Computed values

Crystal & Space group & Case & Method & Ionization energy [eV] \\
\hline
BiCa$_{2}$F(100) & P2$_{1}$/c & 8.8 Å thick & HSE06 & 3.34 \\